Task: estimate the DFT-HSE06 result for InAl11O17 in P63/mmc, no. 194.
Answer: calculated least direct gap 4.80 eV

Task: estimate the HSE06+D3 result for As2S3 in P21/c, no. 14.
Answer: calculated least direct gap 2.75 eV and density 3.75 g/cm³
In experiments on it, the density is 3.5 g/cm³ (orpiment, specific gravity). In experiments on As2S3 (phase not stated), the smallest direct gap is 2.8 eV (single crystal, absorption).

Task: estimate the HSE06+D3 result for AtBr in Pnma.
Answer: calculated least direct gap 2.04 eV and density 6.74 g/cm³

Task: estimate the DFT-HSE06 result for K3AgAl4O8 in P21/c, no. 14.
Answer: calculated least direct gap 4.07 eV

Task: estimate the r2SCAN+U result for NiCo2(AsO4)2 in Cmce, no. 64.
Answer: calculated least direct gap 2.54 eV and calculated band gap with spin-orbit coupling 2.54 eV

Q: What does DFT-HSE06 give for Al2Si2O7 in C2/c?
A: The calculated least direct gap is 7.17 eV, the density is 3.18 g/cm³ and the energy above competing phases is 19 meV/atom.
Experiment gives Al2Si2O7 (metakaolinite) a density of 2.6 g/cm³ (298 K).

Q: What does DFT-HSE06 give for DyBiO4 in I41/a, no. 88 (remark: 4f levels left out)?
A: The calculated least direct gap is 2.67 eV.

Task: estimate the DFT-r2SCAN result for Na3Li2BaNbNiAs4 in P1, no. 1.
Answer: calculated least direct gap 0.54 eV